Computed values

We ran DFT-PBE on the (010) facet of WMoC [Pna2<sub>1</sub>] (d<sub>slab</sub> = 9.1 Å) and found that its mean distance to the closest neighbouring atom is 2.080 Å, its slab thickness between the outermost nuclei is 7.711 Å and its shortest nearest-neighbor distance is 2.029 Å.
When the (001) surface of MgTa2O6 [P42/mnm] (13.8 Å film) is calculated with DFT-PBEsol, the mean distance to the closest neighbouring atom is 1.928 Å, the slab thickness between the outermost nuclei is 13.09 Å and the shortest nearest-neighbor distance is 1.852 Å.
We ran PBE+D3(BJ) on a sheet of InGaSe2 [Pm] (2 layers) and found that its mean distance to the closest neighbouring atom is 2.552 Å, its distance between the outermost atomic planes is 13.44 Å and its mean interlayer spacing ⟨d⟩ is 8.166 Å.
We ran DFT-PBE on the (11-20) facet of Sr<sub>2</sub>F<sub>3</sub>Cl [R3m] (d<sub>slab</sub> = 6.3 Å) and found that its mean distance to the closest neighbouring atom is 2.453 Å, its slab thickness between the outermost nuclei is 4.737 Å and its shortest nearest-neighbor distance is 2.312 Å.
We ran DFT-PBEsol on the (11-20) facet of TaGe<sub>2</sub>Sb [R3m] (d<sub>slab</sub> = 7.3 Å) and found that its mean distance to the closest neighbouring atom is 2.640 Å, its slab thickness between the outermost nuclei is 6.747 Å and its shortest nearest-neighbor distance is 2.536 Å.
When the (100) facet of AgCuIn<sub>2</sub>S<sub>4</sub> [I-4] (d<sub>slab</sub> = 11.2 Å) is calculated with DFT-PBEsol, the mean distance to the closest neighbouring atom is 2.320 Å, the slab thickness between the outermost nuclei is 11.51 Å and the shortest nearest-neighbor distance is 2.099 Å.
We ran DFT-PBE on the (001) facet of LuTaO<sub>4</sub> [P2/c] (d<sub>slab</sub> = 5.2 Å) and found that its mean distance to the closest neighbouring atom is 1.909 Å, its slab thickness between the outermost nuclei is 4.421 Å and its shortest nearest-neighbor distance is 1.820 Å.
We ran DFT-PBEsol on the (100) facet of MoSiO<sub>4</sub> [Cmmm] (d<sub>slab</sub> = 6.3 Å) and found that its mean distance to the closest neighbouring atom is 1.819 Å, its slab thickness between the outermost nuclei is 5.971 Å and its shortest nearest-neighbor distance is 1.660 Å.
When the (11-20) facet of ZrCrCN [P3m1] (d<sub>slab</sub> = 6.0 Å) is calculated with DFT-PBEsol, the mean distance to the closest neighbouring atom is 1.905 Å, the slab thickness between the outermost nuclei is 4.638 Å and the shortest nearest-neighbor distance is 1.816 Å.
We ran DFT-PBE on the (110) surface of SnSiO4 [C2221] (5.3 Å film) and found that its mean distance to the closest neighbouring atom is 1.712 Å, its slab thickness between the outermost nuclei is 2.980 Å and its shortest nearest-neighbor distance is 1.619 Å.
When the (11-20) facet of Rb<sub>2</sub>PtC<sub>2</sub> [P-3m1] (d<sub>slab</sub> = 11.0 Å) is calculated with DFT-r2SCAN, the mean distance to the closest neighbouring atom is 2.088 Å, the slab thickness between the outermost nuclei is 8.248 Å and the shortest nearest-neighbor distance is 1.269 Å.
When a two-dimensional crystal of BiSb<sub>3</sub>Te<sub>6</sub> [Pm] (2 layers thick) is calculated with PBE+D3(BJ), the mean distance to the closest neighbouring atom is 3.024 Å, the distance between the outermost atomic planes is 17.46 Å and the mean interlayer spacing ⟨d⟩ is 10.02 Å.
When the (11-20) facet of AlCu<sub>2</sub>InO<sub>4</sub> [P-3m1] (d<sub>slab</sub> = 7.8 Å) is calculated with DFT-PBE, the mean distance to the closest neighbouring atom is 1.890 Å, the slab thickness between the outermost nuclei is 6.739 Å and the shortest nearest-neighbor distance is 1.800 Å.
We ran DFT-r2SCAN on the (001) surface of rock-salt NbC [Fm-3m] (8.9 Å film) and found that its mean distance to the closest neighbouring atom is 2.139 Å, its slab thickness between the outermost nuclei is 6.783 Å and its shortest nearest-neighbor distance is 2.038 Å.
We ran DFT-PBEsol on a film, in (111) orientation, of Nb (~8 Å thick, outermost Nb replaced by Mo) and found that its mean distance to the closest neighbouring atom is 2.629 Å, its distance between the outermost atomic planes is 6.720 Å and its separation between a replacement atom and the closest atom in the rest of the thin film is 2.469 Å.
We ran DFT-PBEsol on the (001) surface of SrNiO2 [Cmcm] (3.7 Å film) and found that its mean distance to the closest neighbouring atom is 1.967 Å, its slab thickness between the outermost nuclei is 2.208 Å and its shortest nearest-neighbor distance is 1.814 Å.